Relaxed structures from a DFT study of interstitial O near the interface of amorphous HfO2 on amorphous Al2O3

They can include metastable forms and reference structures, such as a clean host or a free molecule. Learned potentials proposed many of the starting structures, and made any amorphous part.

A periodic cell (Al104Hf80O317, charge -2), relaxed in HSE06:
501
Lattice="11 11 0 -11 11 0 0 0 23.3476" pbc="T T T"
Al -3.216 5.749 0.002
Al 3.311 7.163 0
Al 3.31 18.181 0.018
O 0.766 15.528 0.144
O 0.759 4.529 0.151
Hf 0.039 6.563 0.244
Hf 1.194 9.509 0.314
Hf 0.05 17.562 0.258
Hf 1.196 20.515 0.332
Hf -6.297 13.311 0.439
Hf 4.703 13.297 0.43
O -1.322 3.074 0.507
O 3.765 5.456 0.505
O -8.589 11.185 0.529
O 2.421 11.178 0.501
O -1.312 14.083 0.503
O 3.761 16.471 0.523
O -3.869 7.278 0.623
O 7.118 7.265 0.613
Hf 8.173 12.837 0.805
Hf -2.823 12.853 0.804
Hf -6.497 10.009 0.975
Hf 4.509 9.989 0.955
O 1.739 7.616 1.145
O -0.969 8.228 1.141
Hf 8.053 8.948 1.086
Hf -2.946 8.973 1.07
O 1.747 18.626 1.159
O -0.983 19.203 1.166
O -6.584 7.834 1.339
O 4.417 7.818 1.315
O -2.409 10.998 1.469
O 8.576 10.976 1.472
O -3.547 4.996 1.597
O -3.533 15.968 1.551
O 1.001 1.961 1.685
O 1.005 12.944 1.662
O -4.696 9.848 1.799
O 6.296 9.822 1.814
Hf -5.663 5.825 1.86
Hf 5.343 5.815 1.853
O 5.049 14.754 1.944
O -0.833 5.636 2.001
O -6.612 12.15 1.999
O 4.389 12.137 1.989
O -5.943 14.758 1.967
O -0.823 16.614 1.997
Hf 0.078 14.766 2.141
Hf 0.067 3.789 2.153
O 0.846 9.891 2.31
O 0.835 20.882 2.328
O -7.603 9.932 2.641
O 3.396 9.911 2.606
O -3.972 12.757 2.587
O 7.038 12.75 2.59
Hf 2.336 11.71 2.732
Hf -8.653 11.738 2.761
Hf 2.867 7.969 3.044
O 1.631 15.428 3.047
O 1.61 4.434 3.082
Hf -0.375 8.398 3.138
Hf 2.873 18.999 3.089
O 8.41 9.029 3.173
O -2.579 9.051 3.157
Hf -0.379 19.401 3.16
Hf -2.584 5.269 3.338
O 3.87 6.249 3.295
Hf -2.571 16.242 3.277
O 3.876 17.272 3.325
Hf -3.635 10.903 3.388
Hf 7.348 10.886 3.387
O -1.48 3.48 3.51
O -4.431 6.464 3.501
O -1.46 14.461 3.502
O -4.39 17.44 3.473
Hf 5.276 13.617 3.644
O 1.124 7.241 3.682
Hf -5.705 13.614 3.669
O 1.127 18.24 3.684
O -7.523 12.836 4.131
O 3.466 12.809 4.112
O -1.607 6.977 4.157
O -1.616 17.936 4.168
O -3.936 3.954 4.315
O -3.888 14.964 4.337
O 1.238 11.844 4.415
O -2.037 11.581 4.469
O 8.951 11.562 4.452
O -9.732 11.833 4.454
Hf 2.631 5.11 4.64
O -6.467 15.217 4.628
O 4.499 15.213 4.596
Hf 2.601 16.124 4.618
Hf -3.553 7.945 4.735
Hf 7.437 7.89 4.733
O -4.626 9.747 4.748
O 6.362 9.716 4.764
O 3.202 8.514 4.912
O -7.794 8.496 4.979
O -0.281 9.175 4.975
Hf 8.365 13.499 5.022
O -0.29 20.181 4.986
O 6.433 12.511 5.088
O -4.526 12.55 5.126
Hf -2.609 13.516 5.062
Hf -0.252 11.114 5.481
Hf 10.741 11.133 5.484
O 1.877 14.476 5.546
O 1.917 3.462 5.567
Hf -5.301 5.558 5.603
O -3.266 6.03 5.715
Hf -5.297 16.506 5.724
O 5.731 7.54 5.844
O -3.29 17.037 5.831
O -5.251 7.58 5.866
O 1.289 6.008 6.036
Hf 4.604 9.219 6.026
O -6.785 11.231 5.99
O 4.146 11.204 6.04
O 1.288 17.025 6.013
O -0.976 5.051 6.079
Hf -0.506 7.151 6.054
Hf -6.4 9.247 6.11
Hf -8.346 12.576 6.124
Hf 2.607 12.594 6.062
O -0.978 16.031 6.12
Hf -0.533 18.118 6.064
O -0.764 2.082 6.178
O -2.443 8.573 6.245
O -0.714 13.08 6.194
O -2.435 19.535 6.233
O 3.784 5.873 6.445
O 3.796 16.835 6.455
O -9.635 10.992 6.831
O 1.398 10.991 6.791
O -2.944 3.16 6.869
O 4.297 13.761 6.942
O -2.907 14.137 6.935
Hf 0.599 4.055 6.971
O -6.665 13.79 7.013
Hf 0.619 15.067 7.002
Hf -5.381 12.19 7.233
Hf 5.59 12.175 7.164
O 0.885 8.183 7.279
O 0.849 19.171 7.285
Hf -2.598 5.091 7.45
O -1.119 10.625 7.411
O 9.831 10.615 7.385
O -4.75 4.99 7.473
Hf 7.885 9.791 7.548
O -3.3 11.808 7.538
O 7.647 11.781 7.457
Hf -2.59 16.062 7.515
Hf -3.104 9.821 7.596
O -4.763 15.925 7.589
Hf 2.504 17.951 7.624
Hf 2.464 6.896 7.655
O 5.84 10.04 7.676
O -5.135 10.094 7.701
O 1.575 2.38 7.804
O -1.399 6.865 7.831
O 3.68 8.606 7.838
O 1.621 13.375 7.819
O -7.33 8.664 7.898
O -1.4 17.846 7.867
Hf -1.704 1.812 8.101
Hf -1.587 12.766 8.107
O 1.636 5.128 8.339
Hf 0.639 9.925 8.341
O 1.605 16.213 8.326
Hf 0.555 20.881 8.311
O -0.95 3.787 8.388
O -7.254 11.673 8.442
O -0.923 14.78 8.432
Hf 4.827 15.02 8.542
O 3.881 11.685 8.627
Hf -6.153 14.928 8.706
O 5.91 13.353 8.847
O -5.15 13.234 9.027
O 8.316 9.138 9.321
O 4.135 16.898 9.322
O -0.13 0.801 9.374
O 4.112 5.813 9.382
O -2.667 9.206 9.37
Hf 4.304 9.821 9.411
O 0.049 11.782 9.36
O -2.696 5.492 9.49
Hf -8.827 12.51 9.526
Hf -6.732 10.022 9.59
Hf 2.283 12.596 9.587
O -2.639 16.429 9.559
O -8.996 10.244 9.694
O 2.145 10.253 9.719
O 3.195 14.472 9.663
O 2 7.171 9.804
Hf -1.642 7.319 9.847
O 8.467 13.374 9.809
O 1.982 18.207 9.774
O 3.171 3.332 9.861
O -0.081 8.719 9.874
Hf -1.626 18.26 9.868
O -0.152 19.739 9.934
O -2.093 13.141 10
O 5.803 8.38 10.053
O -5.229 8.508 10.079
Hf 2.151 5.165 10.292
Hf 2.218 16.207 10.254
O 5.899 10.899 10.388
Hf -1.538 4.025 10.469
O -5.059 10.985 10.456
O 0.633 3.904 10.624
O 0.794 14.846 10.599
Hf -1.393 14.999 10.55
Hf 5.729 12.892 10.806
O -5.352 14.957 10.813
O 5.647 14.972 10.786
Hf 4.646 6.99 10.924
Hf -6.328 7.072 10.878
O -0.565 6.114 11.01
O -7.371 11.837 10.981
O -0.502 17.061 11.047
O 3.589 8.754 11.138
Hf 7.267 9.564 11.062
Hf -5.57 12.873 11.096
Hf 1.483 8.74 11.245
O -7.459 8.791 11.176
Hf -3.715 9.627 11.151
O 3.834 12.491 11.205
Hf 1.494 19.655 11.209
Hf -0.702 11.777 11.312
Hf 10.4 11.569 11.357
O 1.306 1.536 11.494
O -2.658 7.839 11.49
O -2.629 18.835 11.505
O 1.393 12.463 11.553
O 8.425 11.155 11.718
O -2.567 11.149 11.82
O -1.014 2.499 11.902
O 3.17 5.937 11.993
O 3.213 17 11.962
O -2.718 4.463 12.073
Al -4.451 4.691 12.081
O -4.816 6.438 12.06
O 6.206 6.388 12.079
O 0.146 10.079 12.122
O -0.779 13.654 12.069
O -2.681 15.442 12.095
Al -4.424 15.617 12.114
Al 0.625 3.172 12.236
Al 0.917 14.156 12.241
O 0.308 21.03 12.261
Al -8.204 12.397 12.597
O -4.212 13.045 12.592
O 6.66 13.062 12.608
Al 2.871 12.225 12.706
Al -0.334 6.281 12.76
O 1.113 7.388 12.81
Al -0.233 17.225 12.802
O 1.152 18.378 12.836
O -6.645 13.209 12.912
Al -3.49 7.31 13.035
O 6.848 9.05 12.991
Al -3.479 18.282 12.997
O -4.095 9.025 13.062
O 0.35 4.722 13.182
Al 8.353 12.391 13.204
O 0.637 15.722 13.16
O 2.248 10.566 13.309
O 1.895 2.87 13.422
O -8.623 10.84 13.444
Al -2.708 12.368 13.367
O 2.296 13.896 13.373
O -1.958 6.357 13.598
Al 2.751 6.625 13.621
O 4.43 11.647 13.586
O 10.071 11.759 13.645
O -1.898 17.337 13.61
Al 2.796 17.624 13.636
O -5.824 10.861 13.652
O -0.992 11.773 13.67
O -4.394 4.475 13.862
Al 0.462 10.672 13.911
O -4.381 15.486 13.909
Al -2.588 4.541 14.002
O -7.401 8.217 14.047
O 3.607 8.199 13.977
Al -10.427 10.726 14.028
Al -5.338 12.559 14.002
Al -2.582 15.537 14.018
Al 5.816 12.551 14.123
O -2.202 2.811 14.249
Al -7.231 10.041 14.283
Al 3.707 10.059 14.265
O -2.173 13.856 14.311
O 7.207 11.472 14.434
O 4.392 5.819 14.466
O 4.407 16.835 14.456
Al 6.91 9.727 14.63
Al -4.35 9.971 14.571
Al 1.447 4.095 14.702
O 6.795 7.251 14.737
O -3.746 11.652 14.65
Al 1.589 15.096 14.711
O -4.246 7.142 14.772
Al -0.686 2.094 15.02
O 1.934 5.846 15.038
Al 4.945 7.484 14.992
O 0.944 12.194 15
Al -0.658 13.116 14.987
Al -6.057 7.493 15.08
Al -5.65 15.496 15.124
Al 5.411 15.571 15.127
O 2.01 16.848 15.087
O 0.886 1.146 15.199
O -0.155 9.604 15.176
O -0.081 20.602 15.23
O 5.267 9.506 15.281
O 5.321 13.72 15.396
O -0.124 3.763 15.513
O -5.723 13.676 15.453
O -0.045 14.794 15.459
O 8.28 9.147 15.59
O -5.724 9.307 15.6
O -2.877 9.255 15.562
O -7.56 11.054 15.749
O -2.534 5.071 15.816
O 3.24 10.896 15.777
O -2.516 16.191 15.83
Al -2.865 7.462 15.904
Al -2.745 18.266 15.875
O 2.496 3.275 15.972
Al -8.641 12.432 16.043
O 2.539 14.223 15.997
Al 2.309 12.382 16.05
O -1.106 7.101 16.241
O -0.977 18.062 16.235
Al -1.755 10.43 16.325
O -1.315 12.205 16.348
O 9.58 12.166 16.311
Al 9.339 10.378 16.372
Al -0.778 5.194 16.471
Al 0.022 8.455 16.488
Al -0.674 16.187 16.481
Al 0.098 19.433 16.524
O 4.322 7.336 16.644
O -6.762 7.202 16.72
Al 2.28 6.272 16.782
Al 2.404 17.283 16.833
O 5.853 15.847 16.875
O -5.141 15.898 16.852
Al 4.39 10.313 17.03
O 1.617 7.939 17.12
Al -6.57 10.304 17.067
Al -5.423 13.318 17.199
Al 5.548 13.36 17.185
O 1.661 18.927 17.176
Al -3.372 4.643 17.321
O 0.729 5.551 17.347
Al -3.377 15.686 17.323
O 7.274 13.832 17.396
O -3.706 13.872 17.399
O 0.821 16.521 17.375
O -3.701 7.21 17.484
O 5.414 11.677 17.491
O -3.621 18.17 17.464
O -0.683 9.704 17.596
O 8.033 10.934 17.634
O -2.966 11.004 17.648
O -5.533 11.646 17.629
Al 8.51 12.615 17.588
Al -2.443 12.667 17.576
O -0.626 20.678 17.647
Al 2.586 3.434 17.77
Al -5.448 7.621 17.831
Al 5.631 7.602 17.774
O -8.405 12.611 17.756
O 2.566 12.568 17.761
Al 2.591 14.403 17.797
O 3.208 5.207 17.897
O -1.358 4.413 18.009
O 5.501 9.301 18.028
O -1.316 15.428 17.997
O 3.228 16.148 17.975
O -8.078 10.121 18.138
O -5.584 9.291 18.215
O 2.958 10.081 18.18
Al 4.926 4.983 18.428
O 4.467 14.142 18.439
O -6.541 14.183 18.403
Al 4.949 15.955 18.476
Al 2.106 8.67 18.659
Al 6.795 10.309 18.673
Al -4.238 10.367 18.668
Al 2.131 19.697 18.689
O 1.214 3.564 18.942
Al 0.179 5.038 19.016
O -3.387 5.142 19.046
O 1.214 14.523 18.959
Al 0.233 16.024 19.028
O -1.857 2.056 19.14
O -1.827 13.084 19.147
O -3.349 16.155 19.055
O -5.681 6.561 19.188
O 5.338 6.585 19.151
Al -3.023 7.043 19.249
Al -0.323 10.391 19.192
Al -8.295 11.543 19.229
Al 2.704 11.511 19.245
Al -0.286 21.397 19.235
Al -2.998 18.024 19.264
O -1.316 6.949 19.535
O -3.377 8.946 19.475
O 7.583 8.901 19.492
O 0.872 11.633 19.52
O -10.13 11.676 19.513
Al -2.168 3.864 19.59
O 0.668 9.004 19.644
Al -2.141 14.878 19.585
O -1.3 18.009 19.56
O 0.716 20.031 19.707
O -7.926 7.943 19.938
O 3.046 7.933 19.927
O 1.095 6.272 19.961
O 1.114 17.28 19.977
O 6.712 11.445 20.119
Al 1.021 2.333 20.196
O -4.277 11.465 20.154
Al 1.015 13.29 20.199
O -8.232 13.009 20.297
O 2.767 12.981 20.31
O 5.369 15.439 20.299
O -5.633 15.455 20.261
Al -0.01 7.585 20.447
O -1.523 10.814 20.389
O 9.473 10.792 20.398
Al -7.008 14.235 20.38
Al 3.985 14.217 20.403
O 3.804 10.646 20.52
O -7.21 10.664 20.514
Al -2.711 12.309 20.532
Al 8.278 12.29 20.535
Al 0.019 18.596 20.474
O -0.709 4.222 20.557
O -0.695 15.253 20.559
Al 2.678 6.326 20.762
Al 2.703 17.33 20.773
O -3.136 14.08 20.858
O 7.852 14.058 20.862
Al -5.265 6.116 20.984
Al 5.728 6.108 20.963
O -3.756 7.045 20.976
O -3.745 18.011 20.997
O 2.988 4.553 21.107
Al -7.005 8.912 21.133
Al 3.986 8.892 21.125
O 2.992 15.55 21.12
Al -3.757 8.789 21.171
Al 7.24 8.751 21.2
Al -5.717 11.335 21.263
Al 5.292 11.319 21.264
O -5.929 13.279 21.429
O 5.076 13.26 21.442
O -5.342 9.412 21.569
O 5.655 9.388 21.568
Al -4.599 14.51 21.634
Al 6.401 14.513 21.646
O -6.673 6.987 21.715
O 4.32 6.982 21.69
O 0.504 2.426 21.913
O 0.497 13.422 21.906
Al 9.544 10.635 22.14
Al -1.451 10.652 22.127
O 0.082 8.107 22.165
O 0.089 19.12 22.194
O -2.493 12.049 22.31
O 8.485 12.022 22.31
Al -0.614 3.876 22.357
O -4.575 5.128 22.402
O 1.94 6.358 22.415
O -2.619 9.347 22.423
O 8.38 9.325 22.435
Al -0.608 14.886 22.351
O -4.602 16.119 22.392
O 1.948 17.367 22.424
O -1.558 5.548 22.725
O -1.551 16.559 22.723
O -7.871 8.991 22.777
O 3.122 8.974 22.764
Al 2.509 4.582 22.882
O -10.928 10.968 22.897
O 0.084 10.965 22.878
Al 2.516 15.589 22.89
O -5.851 11.423 23.037
O 5.184 11.407 23.038
O -8.165 13.826 23.233
O 2.84 13.826 23.227
Al 1.36 1.581 23.293
Al 1.365 12.574 23.273
O -4.37 13.74 23.29
O 6.634 13.747 23.301
Al -3.225 16.752 23.309
